DFT results

r2SCAN gives interstitial H in amorphous Ga2O3 (180-atom sample no. 2, Fermi level at the conduction band minimum, against ½H2) (remark: a learned potential made the glass; the activation energy is too high, to judge by measurements) a sum of the lowest formation energy and the long-range migration barrier, charge +1 of 0.94 eV.
r2SCAN+rVV10 predicts that the reaction O-H* + Ru(tmm)(CO)3 → O-Ru(CO)3(tmm·H)* (Ru(tmm)(CO)3 = tricarbonyl(trimethylenemethane)ruthenium) at a full inhibitor layer of (dimethylamino)trimethylsilane (bound by SiMe3(NMe2) + H* → SiC3H9* + C2H7N; 0.7 per nm²) on methyl-terminated amorphous SiO2 with residual OH (2.8 Si-CH3 and 1.4 OH per nm²), a model of SiOCH (1.45 nm² periodic slab model) (remark: one patch of a glass that a learned potential made; the slab may have a lower form) has a reacting H–C bond distance at the saddle point of 1.50 angstrom, a reacting Ru–O bond distance at the saddle point of 2.28 angstrom, a reacting O–H bond distance at the saddle point of 1.14 angstrom and a reacting Ru–C bond distance at the saddle point of 3.34 angstrom.
LAK on r2SCAN geometries predicts that an H atom (neighbours Zn at 1.85 Å (which has 4 O), Zn at 1.86 Å (4 O); nearest O at 2.37 and 2.47 Å) with the most spin in its sphere at interstitial H (charge 0; as H on metal; nearest metals Zn at 1.9 Å, Zn at 1.9 Å, Zn at 2.8 Å, Ga at 2.9 Å and Ga at 3.4 Å) in amorphous Ga-Zn oxide (Ga:Zn = 1:2) (remark: a learned potential made the glass; the structure isn't a minimum in HSE06; this form is never the stable one in HSE06) has a s-like net spin within the atom's PAW radius of 0.236 electrons.
RPBE//rev-vdW-DF2 gives the (110) surface of HfSi (Pnma) (outer planes as cut: Si/Hf/Hf/Si at depths of 0.0/0.4/0.9/1.4 Å, axes: 6.9 × 3.8 × 5.2 Å) (remark: not checked against measurements) an electron work function of 3.89 eV.
TASK on r2SCAN geometries predicts that Si (Fd-3m) with Tl on 3.12% of the Si sites (1.5×10²¹ cm⁻³) (periodic array of neutral dopants, at the undoped r2SCAN lattice, no spin-orbit coupling) (remark: the same calculation in HSE06 missed its lab check) has a computed band gap change of the undoped host at the same hole concentration in a jellium background of 0.034 eV, an optical effective mass of the undoped host with the same number of holes in a jellium background of 0.363 m0 and an unscreened intraband plasma energy ħω_p of the undoped host cell charged with an equal number of holes in jellium of 2.42 eV.
r2SCAN predicts that H at an interstitial site in amorphous In-Ga-Zn oxide (In:Ga:Zn = 3:1:1 at. ratio) (charge +1, H bonded to an O whose neighbours are Ga at 1.93 Å, Ga at 2.11 Å, In at 2.62 Å, next O at 1.91 Å from the H) (remark: a learned potential made the glass; this method's wavenumbers just missed their lab check) has an O-H stretching frequency in the harmonic approximation of 3421 1/cm, an oxygen–hydrogen bond length of 0.983 angstrom and a H Bader charge of 0.61 e.
rev-vdW-DF2 predicts that Co(CO)3 on CoSi2(111) with Si termination and an Co precoverage of 2.7 per nm² (periodic surface cell of 1.12 square nanometres) has a q_ads (Bader) of -0.79 e, a work function change upon adsorption, ΔΦ of 1.00 eV and a highest unscaled harmonic adsorbate frequency ω_max of 1883 1/cm.
r2SCAN gives an H atom (of a hydroxyl; nearest O at 0.972 and 2.63 Å; its O has Zn at 2.02 Å (which has 4 O), Zn at 2.06 Å (4 O), Zn at 2.10 Å (4 O)) at interstitial H (charge -1; as a hydroxyl; nearest metals Zn at 2.4 Å, Zn at 2.5 Å, Zn at 2.6 Å, In at 3.3 Å and Ga at 3.4 Å) in a-InGaZnO4 (low density, 5.53 g/cc) (remark: such values missed their lab check, which had only other elements; a learned potential made the glass; it may ionize in a larger cell; metals trap two of the electrons, and in HSE06 such forms are almost never as stable as charge +1; includes a lasting rearrangement of the glass) a C_Q(²H) of 0.283 MHz and a quadrupolar asymmetry of 0.02.
rev-vdW-DF2 predicts that CH3CH2CH3* dissociation to CH3CHCH3* and H* on Mo/Si-terminated t-MoSi2(110) has a stretched C-H bond length in the TS geometry (bond breaking) of 1.80 angstrom, a TS imaginary mode frequency with a frozen slab (absolute value) of 484 1/cm, a Q_ads^TS (Bader, net) of -0.54 e and a ZPE correction to Ea,fwd of -0.14 eV.
r2SCAN+rVV10//rev-vdW-DF2 predicts that Si2H6* on the Si-terminated RhSi(011) surface (MnP structure type, axes b < a < c) (remark: the same calculation in rev-vdW-DF2 missed its lab check; some starts fell apart, so it may be short-lived) has an E_ads (negative if bound) of -1.05 eV and a formation energy (reference species: SiH4(g), H2(g)) of -0.92 eV.
RPBE//r2SCAN+rVV10 gives the reaction Zn* + 2 F* + 2 PEt3(g) → Zn vacancy + ZnF2(PEt3)2(g) at a top Zn atom (originally bonded to 4 F and 1 O) on fluorinated hexagonal wurtzite (P6_3mc) ZnO(10-10) with 11.9 F/nm² (in-plane supercell area: 1.34 nm2) (remark: not checked against measurements; the surface is metastable, as it has a lower form) an overall energy of reaction per atom etched of 0.21 eV.
LAK + Boltzmann transport with a constant mean free path predicts that Lu4Ru7Ge6 (Im-3m) (geometry optimized at the r²SCAN level) (remark: not checked against measurements) has a [ρ(B) − ρ(0)]/ρ(0) (orbital, B ⊥ J, mean of three axes, Bλ = 100 T nm) of 4.0 %, a [ρ(B) − ρ(0)]/ρ(0) (orbital, B ⊥ J, mean of three axes, Bλ = 1000 T nm) of 79 %, an orbital LMR at B × MFP = 100 T nm (mean of three axes) of 2.2 % and an orbital LMR at B × MFP = 1000 T nm (mean of three axes) of 21 %.
scalar-relativistic r2SCAN gives an isolated pair of neutral Li and Au atoms (lowest electronic state found, the interaction energy over the bare nuclei's repulsion) (remark: not checked against measurements) a V(r)/[Z₁Z₂e²/(4πε₀r)] at a separation of 1.5 Å of 0.000610, a V(r)/[Z₁Z₂e²/(4πε₀r)] at a separation of 1.6 Å of -9.37e-05 and a V(r)/[Z₁Z₂e²/(4πε₀r)] at a separation of 1.8 Å of -0.00107.
transition-state theory on r2SCAN+rVV10 gives the reaction Ga(CH3)3(g) + H* → Ga(CH3)2* + CH4(g) (exchange with a surface group; the molecule's C atom bonds to the surface group's H atom, and the rest of the molecule stays on the surface) at a surface N atom on AlN(000-1):H (H adatoms at 0.75 per surface atom, 1.00 nm² cell) (remark: not checked against measurements) a log10(rate/s⁻¹) per free site from the gas at 1 Torr, 1100 °C of 1.0, a log10(rate/s⁻¹) per free site from the gas at 1 Torr, 1350 °C of 1.0, a log10(rate/s⁻¹) per free site from the gas at 1 Torr, 1600 °C of 0.9, a log10 of the rate coefficient in s⁻¹ for crossing the barrier out of the adsorbed state at 1100 °C of 9.0, a log10 of the rate coefficient in s⁻¹ for crossing the barrier out of the adsorbed state at 1350 °C of 9.8 and a log10 of the rate coefficient in s⁻¹ for crossing the barrier out of the adsorbed state at 1600 °C of 10.4.
HSE06 (partly with r2SCAN force constants) + T-matrix and Boltzmann transport predicts that a substitutional Pb atom in diamond-cubic Ge (Fd-3m) (neutral defects, 1 × 10²⁰ cm⁻³, 300 K, RTA) (remark: the same calculation in r2SCAN missed its lab check) has a phonon frequency f_50 at 50% of the accumulated κph of 0.99 THz and a phonon mean free path ℓ at which the normalised accumulated κ is 50% of 750 nm.
B2GP-PLYP-D3(BJ)//ωB97X-D3(BJ) gives the gas-phase bond fission of MoH(CO)4 yielding Mo(CO)4 + H (remark: not checked against measurements) a bond dissociation energy (BDE) at 0 K of 1.51 eV.
r2SCAN ΔSCF on r2SCAN+rVV10 geometries predicts that a surface Co atom (bonded to 2 H and 9 Co; 0.1 Å above the adsorbate-free surface's top heavy atom) beside reacted Si2H6 (split into H4Si2 (on Co) and 2 × H (on Co)) on bare Co(0001) (coverage 1.19 per nm²) (remark: its lab check passed, but had no case like this; its calibration, in a metal, may not carry over; other products may be lower; about the mean of a spin-split line) has a Co 2p3/2 binding energy (referenced to the Fermi level, calibrated to one measured line) of 778.43 eV.
LAK on r2SCAN geometries gives an O atom (bonded to 2 Ga and 1 Zn at 1.84 to 1.96 Å) in amorphous phase of In-Ga-Zn-O with 1:4:1 cation stoichiometry (defect-free quenched configuration #1) (remark: such values missed their lab check; a learned potential made the glass) a ¹⁷O quadrupole coupling C_Q (eQV_zz/h) of 6.22 MHz.
r2SCAN predicts that an O atom (bonded to 3 In at 2.13 to 2.24 Å) in amorphous In-Ga oxide (In:Ga = 3:1) (defect-free, quenched sample 2) (remark: such values missed their lab check; a learned potential made the glass) has a ¹⁷O quadrupole coupling C_Q (eQV_zz/h) of 3.65 MHz and a quadrupolar asymmetry of 0.76.
transition-state theory on optB88-vdW//r2SCAN+rVV10 gives the reaction [S]* + HfCp2Me2 → Me* + [S]Hf(C5H5)2Me* (HfCp2Me2 = bis(cyclopentadienyl)dimethylhafnium) at a full inhibitor layer of butanethiol (bound by BuSH → C4H9* + S* + ½ H2; 2.7 per nm²) on W (110), bare (in-plane cell area 1.48 nm², pressure of the gas 10 Pa) (remark: not checked against measurements; from a constrained structure, not a true saddle; the product can fall back, so it assumes a further step that takes 1 s; the separated products may be too high; with estimated vibrations) a log10 of the net turnover frequency in s⁻¹ at 150 °C, neglecting competing reactions of -18.8, a log10 of the net turnover frequency in s⁻¹ at 250 °C, neglecting competing reactions of -18.5 and a log10 of the net turnover frequency in s⁻¹ at 350 °C, neglecting competing reactions of -18.2.
PBEsol ΔSCF on r2SCAN geometries gives the Al–C complex (Al_Zr–C_O) in ordered Hf0.5Zr0.5O2 (Pc) (polar orthorhombic phase, Hf and Zr in alternate (001) planes, charge +3, on the O site with 2 Zr at 2.04 to 2.16 Å and 1 Hf at 2.13 Å, atom: O with 1 C at 1.29 Å, 1 Zr at 2.17 Å and 1 Hf at 2.46 Å, 1.3 Å from the defect) (remark: such values missed their lab check) an O 1s XPS chemical shift vs. the equivalent site in the defect-free crystal of 3.09 eV and an O 1s core-level shift with respect to the site-averaged pristine bulk value of 2.87 eV.
PBE0-D3(BJ) predicts that the gas-phase reaction AlMe2Cl + NH3 → AlMe2(NH2) + HCl (remark: not checked against measurements) has a 298 K reaction enthalpy of 74.7 kJ/mol and a reaction entropy ΔSr (298 K, 1 bar) of -12 J/(mol K).
HSE06 predicts that tetragonal P42/nmc HfO2 with Ta substituting 3.12% of the cation sites and N substituting 1.56% of the anion sites (σ = 0, single SQS configuration, Hf31TaO63N) (remark: not checked against measurements; the tetragonal cell is distorted, and is tetragonal only on average) has a shortest pseudocubic lattice parameter of 5.070 angstrom, an intermediate pseudocubic lattice parameter of 5.097 angstrom and a longest pseudocubic lattice parameter of 5.233 angstrom.
HSE06 on r2SCAN geometries predicts that H_i at the 30° Ga-core Shockley partial in GaAs (F-43m) (Burgers vector 1/6⟨112⟩, line along ⟨110⟩, glide plane (111), core structure: glide set, with its core atoms paired along the line, one defect per 16.0 Å of line) (remark: the same calculation in r2SCAN missed its lab check in Si; includes the potential of a charged line, which depends on the cell) has a defect–dislocation binding energy at EF = EV + 0.42 eV, positive for attraction of 1.59 eV and a defect–dislocation binding energy at EF = EV + 1.27 eV, positive for attraction of 0.88 eV.